Simulation summary

reaction Rh(acac)(cod)* → Rh(CH3C(O)CHC(CH2)O)(cod)* + H* on Rh(111) precovered with 23.5 B per nm², 1.57 nm² cell, acac: acetylacetonate, cod: 1,5-cyclooctadiene by r2SCAN+rVV10//rev-vdW-DF2 (remark: the same calculation in rev-vdW-DF2 missed its lab check on clean surfaces' barriers; the layer has a lower arrangement that the search missed; the surface itself rearranges; the search may have missed a lower arrangement of the layer; the slab's lower magnetic state isn't used) => Ea,app (from the gas-phase reactant) -1.48 eV
the reaction Ir(C2H4)2(Cp)* → Ir(C2H4)2* + (Cp)* on Ir(211) precovered with 5.5 H per nm², 1.82 nm² cell by RPBE//rev-vdW-DF2 (remark: the barrier may be far too high, as the path may not begin at the reactant's lowest pose) => Ea,app (from the gas-phase reactant) 1.35 eV